SevenNet-0 (machine-learned potential) predicts that CaAgNi4 (I-4m2) has a Voigt–Reuss–Hill shear modulus of 40.90 GPa, a Hill Young's modulus EH of 109.8 GPa, an elastic tensor component C11 of 159.6 GPa, an elastic tensor component C12 of 93.64 GPa, an elastic tensor component C44 of 47.25 GPa and a Poisson's ratio (Voigt–Reuss–Hill average) of 0.342. DFT-r2SCAN predicts that a (010) slab of LiMnF4 (P21/c) (4.6 Å thick) has an ionization potential of 7.9 eV. PET-OMAD-S (machine-learned potential) predicts that Hf2TaAg (Ama2) has a compression modulus of 131 GPa. MS-PBEl predicts that a neutral In vacancy (VIn) (site 2 of 2) in Ti12PtIn3 (P4/mmm) (32-atom simulation cell, with respect to the elemental phases) (remark: doubtful: it includes the strain energy of another functional's geometry) has a defect formation enthalpy ΔHf of 3.7 eV. DFT-HSE06 gives As substituting for O in alpha-Ga2O3 (R-3c) (1 in 24) a length of lattice vector a of 5.079 angstrom, a cell parameter along the c axis of 13.65 angstrom, a mean distance between the dopant and its 4 nearest neighbours of 2.310 angstrom and a relative change in volume per atom of 5.578 %. DFT-PBEsol predicts that Li incorporated on the Ag sublattice (LiAg) (site 13 of 17) in Ag17Cu3 (P1) (1 in every 34 substituted) (remark: doubtful) has a DOS within ~0.4 eV of EF of 0.248 states/eV per atom. DFT-HSE06 gives a (010) slab of Ti2TaAl3 (Cmmm) (5.9 Å thick) a DOS within ~0.2 eV of EF of 0.794 states/eV per atom. PET-MAD-S 1.6 (machine-learned potential) gives La3Al2Ga2 (Immm) a formation enthalpy of -0.6 eV atom⁻¹. HSE06+D3(BJ) predicts that a sheet of BiGaSnTe (R3m) (layer count 1) has a computed lowest direct band-gap energy E_dir of 0.697 eV. AM05 predicts that a (100) slab of LaTiO3 (C2/m) (13.1 Å thick) (remark: doubtful) has a work function of 1.5 eV. DFT-HSE06 predicts that a (100) slab of ScNiSn (Pnma) (9.9 Å thick) has a work function of 4.4 eV. DFT-r2SCAN predicts that a (110) slab of Mg5AgSn4 (P4/mmm) (7.0 Å thick) has a computed E_gap of 0.0 eV. DFT-PBEsol predicts that CoV2S4 (C2/m) has a compression modulus of 132 GPa. r2SCAN+D3(BJ) gives a sheet of NbWSSe3 (Pmn21) (N = 2 layers) a DOS within ~0.2 eV of EF of 0.414 states/eV per atom. DFT-r2SCAN predicts that a (100) slab of TaW4 (I4/m) (17.8 Å thick) has a mean nearest-neighbor separation of 2.709 angstrom, a height difference between the highest and lowest nuclei in the film of 16.64 angstrom and a minimum interatomic distance of 2.594 angstrom. BLYP predicts that Pd incorporated on the Cu sublattice (PdCu) in Pt2CuZn (P4/mmm) (1 in every 8 substituted) has a DOS within ~0.4 eV of EF of 0.556 states/eV per atom. DFT-r2SCAN predicts that a (001) slab of BeTlBr3 (C2/m) (10.8 Å thick) has an electron affinity (EA) of 2.8 eV. BLYP predicts that a (110) slab of MgSc2Zn (Fm-3m) (9.7 Å thick) has a computed E_gap of 0.0 eV. DFT-PBEsol predicts that CuAlSeTe (Cc) has a lowest zone-center optical phonon frequency (negative if imaginary) of 59.67 cm⁻¹. HISS gives a (100) slab of NaMg2AlS4 (I-42m) (6.0 Å thick) an electron affinity (EA) of 3.4 eV. DFT-r2SCAN gives a (100) slab of TiCoAl (Cmcm) (7.7 Å thick) a mean nearest-neighbor separation of 2.359 angstrom, a height difference between the highest and lowest nuclei in the film of 6.033 angstrom and a minimum interatomic distance of 2.320 angstrom. DFT-r2SCAN gives Ni3Au2In2 (R-3m) a DOS within ~0.2 eV of EF of 0.549 states/eV per atom. DFT-HSE06 gives Pb incorporated on the Ba sublattice (PbBa) (12-fold site) in BaHf2O5 (C2/m) (1 in every 6 substituted) a length of lattice vector a of 18.37 angstrom, a lattice constant b of 4.091 angstrom, a cell parameter along the c axis of 9.805 angstrom and a relative change in volume per atom of 0.037 %. DFT-HSE06 predicts that a (101) slab of Y2ScGe2 (P4/mbm) (9.1 Å thick) has a computed E_gap of 0.0 eV. DFT-HSE06 gives BiSbSeTe2 (R3m) a computed E_gap of 0.6 eV. DFT (LDA) gives Cu substituting for Al in NiAs-type AlAs (P63/mmc) (8.33% Cu) a DOS within ~0.4 eV of EF of 0.341 states/eV per atom. DFT-HSE06 gives Sn substituting for Sb in SrMn2Sb2 (P-3m1) (1 in 12) (remark: doubtful: it includes the strain energy of another functional's geometry) a ΔE_sub of 1.6 eV. DFT-r2SCAN predicts that In substituting for Ga (site 2 of 2) in Ga3Al2As5 (Cm) (1 in 9) has a length of lattice vector a of 6.979 angstrom, a lattice constant b of 20.15 angstrom, a cell parameter along the c axis of 4.031 angstrom, a mean distance between the dopant and its 4 nearest neighbours of 2.604 angstrom and a relative change in volume per atom of 1.524 %. DD-PBE0 gives N incorporated on the O sublattice (NO) (site 7 of 8) in HfTiGe2O8 (Pm) (1 in every 32 substituted) a computed largest gap near EF of 3.657 eV, a computed E_LUMO − E_HOMO of 3.657 eV, a total magnetic moment per cell of 1 μB and a largest local spin magnetic moment μ_spin of 0.725 μB. DFT-PBEsol predicts that Sc3RuAg2 (P4/mmm) has an elastic tensor component C33 of 135.3 GPa, an elastic tensor component C44 of 48.81 GPa, a Poisson's ratio (Voigt–Reuss–Hill average) of 0.317, a polycrystalline longitudinal sound velocity of 4.925 km/s, a polycrystalline transverse sound velocity of 2.549 km/s and a θD^el of 323.4 K. WC gives Ta incorporated on the Cr sublattice (TaCr) in hexagonal CrSi2 (1 in every 9 substituted) (remark: doubtful) a total magnetic moment per cell of 0.274 μB and a largest local spin magnetic moment μ_spin of 0.092 μB. DFT-PBEsol gives Ti3Pd3Ge2Si (P-62m) (remark: without LO-TO splitting) an ω_max(Γ) of 378 cm⁻¹.